First-principles data

gas-phase ion-pair formation e⁻ + TaF5(py) → TaF4(py)⁺ + F⁻ + e⁻, py: pyridine by r²SCAN-D4//ωB97X-D3(BJ) (remark: not checked against measurements) -> 0 K thermochemical threshold energy 9.02 eV
Si(111) capped by a monolayer of H, one on each topmost Si, etch step (*Si)GeHF2 → *SiH + GeF2(g) (GeF2 leaving), surface unit cell of 1.15 nm² by ωB97M-V//r²SCAN+rVV10 (remark: r2SCAN+rVV10 missed its lab check on desorption) -> reaction energy including product desorption 0.56 eV, energy to desorb the gaseous product 0.26 eV
HfCl₄ at the H-terminated 4H-SiC(0001̄) surface, one H atom per topmost C, molecular adsorption, coverage 1.02 nm⁻² by rev-vdW-DF2//r²SCAN+rVV10 (remark: not checked against measurements) -> E_ads (negative for stable adsorption) -0.37 eV
HfO2 (P21/c), baddeleyite structure, axes a < b < c, β = 100°, in shear on (110) along [001], other stresses relaxed by DFT-r2SCAN -> shear-induced dilatation at 1.4% shear strain -0.1 %, shear-induced dilatation at 3.5% shear strain -0.2 %, shear-induced dilatation at 7% shear strain -0.4 %, shear-induced dilatation at 10.5% shear strain -0.5 %, shear-induced dilatation at 12.2% shear strain -0.3 %, shear-induced dilatation at 13.1% shear strain 0.0 %
amorphous indium gallium zinc oxide (In:Ga:Zn = 3:1:1 in atomic ratio) with interstitial hydrogen, sample #4 (168 atoms), Fermi level at the CBM, relative to ½H₂ by DD-PBE0 (remark: a learned potential made the glass; the activation energy is too high, to judge by measurements) -> sum of the lowest formation energy and the long-range migration barrier, charge +1 0.24 eV
neutral Si–O bond hydrolysis in Si(OH)₃–OSi(OH)₃ (SiO₂ cluster model) in water, no further explicit waters, etchant at 1 mol/L, associative path by LC-ωPBE-D3(BJ)/SMD//B3LYP-D4 (remark: this method missed its lab check) -> ΔGRC relative to isolated reactants (T = 25 °C) 5.1 kJ mol⁻¹, free energy of the Si–O bond-forming transition state TS1 relative to the isolated reactants at 25 °C 97.8 kJ mol⁻¹, Gibbs free energy change for forming the intermediate adduct from the separated reactants at 25 °C 93.3 kJ mol⁻¹, Gibbs free energy of TS2 (Si–O bond cleavage with H transfer) relative to the separated reactants at 25 °C 138.6 kJ mol⁻¹, product-complex free energy at 25 °C, referenced to the free reactants 28.1 kJ mol⁻¹
gas-phase protolysis MoOF4 + HN(CH3)2 → MoO(N(CH3)2)F3 + HF by transition-state theory with Eckart tunneling on ωB97M-V//ωB97X-D3(BJ) (remark: this method missed its lab check on rates) -> log10(k∞/cm³ molecule⁻¹ s⁻¹) at 100 °C -18.0, log10(k∞/cm³ molecule⁻¹ s⁻¹) at 200 °C -17.2, log10(k∞/cm³ molecule⁻¹ s⁻¹) at 300 °C -16.7, log10(k∞/cm³ molecule⁻¹ s⁻¹) at 400 °C -16.3
clean GaN (101̄0), neutral O atom on N's site, surface cell area 1.32 nm² by HSE06-D3(BJ)//r²SCAN+rVV10 (remark: r2SCAN+rVV10 missed its lab check; the dopant has lost some of that site's bonds; the reference has a trapped carrier, so it depends on that one's depth) -> E_seg(6→3), negative = favourable -0.71 eV
reaction CHC(CF₃)O* + O* → CC(CF₃)O* + OH* on the Ru(0001) surface by rev-vdW-DF2 (remark: this method missed its lab check) -> activation energy Ea (reference: reactants adsorbed separately) 1.58 eV
a-InGaZnO (In:Ga:Zn = 1:3:2), Zn atom (bonded to 4 O; 3.64 Å from the defect) at interstitial H (charge -1; as H on metal; nearest metals Ga at 1.5 Å, Zn at 2.5 Å, In at 2.5 Å, Ga at 3.0 Å and Zn at 3.4 Å) by DFT-r2SCAN (remark: such values missed their lab check; a learned potential made the glass; usually not the lowest form at this charge) -> ⁶⁷Zn quadrupolar coupling constant C_Q 20.5 MHz, ηQ 0.71
surface reaction CH₂CHCCH(ads) → CH₂CHCC(ads) + H(ads) on the Mo/N-terminated (001) plane of β-Mo₂N by harmonic transition-state theory on RPBE//rev-vdW-DF2 (remark: the program warned about an electronic state) -> log10 k_fwd (s⁻¹) at 200 °C 8.8, log10 k_fwd (s⁻¹) at 300 °C 9.5, log10 k_fwd (s⁻¹) at 400 °C 10.0, log10 of the reverse rate constant in s⁻¹ at 300 °C, per site at unit coverages 8.1, log10 γ at 300 °C, γ = reaction probability per gas-surface collision 0.0
excess Ca atom in non-crystalline Si₄O₅N₂, EF at midgap by HSE06 on r²SCAN geometries (remark: not checked against measurements; a learned potential made the glass; no lower charge was tried) -> equilibrium charge state 0.00 e